Within rev-vdW-DF2, (CH3)2NNH2 on ethylbenzene-modified Mo(110) (1.7 ethylbenzene molecules nm⁻²) (1.75 nm² cell, PhEt: ethylbenzene) (remark: the search may have missed a lower arrangement of the layer) is found to have a closest N(ads)–Mo(surf) contact of 2.29 Å, a largest C-N bond length inside the adsorbate of 1.48 Å and an adsorbate N–N bond length of 1.47 Å.